GeSi5N8 in I-4, +2% biaxial strain in the (110) plane, other dimensions held by DFT (r2SCAN) (remark: doubtful) → hole mass (harmonic mean over directions) 1.397 m_e, energy relative to the unstrained cell 14.75 meV/atom
trigonal Sn2Si4C5Ge in P3m1, #156, +3.6% biaxial strain parallel to (10-10) by DFT (r2SCAN) → density of states within about 0.4 eV of the Fermi level 0.126 states/eV per atom, energy relative to the unstrained cell 37.28 meV/atom, mean in-plane stress, positive in tension 11.25 GPa
cubic LaPt4In in F-43m, #216 by DFT-PBEsol → calculated band gap 0.00 eV
monoclinic Ge2Si in C2/m, #12, -0.5% biaxial strain parallel to (001) by SCAN → energy relative to the unstrained cell 0.631 meV/atom, mean in-plane stress, positive in tension -0.884 GPa
Cr3AgN in P-4m2 by rVV10 → density of states within about 0.4 eV of the Fermi level 0.898 states/eV per atom, largest spin moment on one atom 1.739 μB
tetragonal Ca2TiSiO6 in P4/mmm, #123, -2.25% [001] uniaxial strain by DFT-PBE → lattice constant a 5.287 Å, lattice constant c 3.727 Å, density 4.018 g/cm³, mean distance to the nearest neighbour 1.978 Å, shortest distance from Si to its first shell of neighbours 1.782 Å, longest distance from Si to its first shell of neighbours 1.863 Å
monoclinic AuCu2Sn3 in Cm, #8, -1.5% biaxial strain parallel to (001) by r²SCAN+D3(BJ) → calculated band gap 0.00 eV
trigonal TaW2Mo2C5 in P3m1, #156 by DFT-PBE → lattice constant a 2.941 Å, lattice constant c 14.25 Å, density 12.46 g/cm³, mean distance to the nearest neighbour 2.201 Å, shortest distance from Mo to its first shell of neighbours 2.178 Å, longest distance from Mo to its first shell of neighbours 2.216 Å
AgSbSe2 in P4/mmm, +1.5% uniaxial strain along [110] by RPBE → density of states within about 0.2 eV of the Fermi level 0.300 states/eV per atom, mean Fermi velocity 4.020 10⁵ m/s, energy relative to the unstrained cell 1.319 meV/atom, uniaxial stress, positive in tension 1.059 GPa
monoclinic Na8Fe5O10 in Cm, #8 by PBE+U → lattice constant a 8.443 Å, lattice constant b 14.37 Å, lattice constant c 5.821 Å, β of the conventional cell 111.4 °
monoclinic Mo4GaSe4S4 in Cm, #8 by DFT-PBEsol (remark: doubtful) → density of states within about 0.4 eV of the Fermi level 0.331 states/eV per atom, spin polarisation near the Fermi level -17.10 %
AlP in P63/mmc by GFN1-xTB (tight binding) (remark: doubtful: it relaxed to a cell whose proportions differ from the given one's by over 8%; without LO-TO splitting) → highest zone-center phonon 461 cm-1
tetragonal LiCa2BiO4 in P4/mmm, #123 by DFT-PBE → density 4.974 g/cm³, mean distance to the nearest neighbour 2.243 Å, lattice constant a 4.285 Å, lattice constant c 6.548 Å, mean distance from the Bi site to its 4 nearest neighbours 2.142 Å
tetragonal Sr2HfSnO6 in I4/m, #87 by DFT (LDA) (remark: without LO-TO splitting) → highest zone-center phonon 810 cm-1
MoCl3, sheet, +2.4% biaxial strain in its plane by DFT-PBEsol → ionization potential 5.28 eV
monoclinic Sc3InN4 in C2/m, #12, ordered C2/m structure with 46% unlike-atom pairs by PET-MAD-S 1.6 (machine-learned potential) → volume 11.7 Å³/atom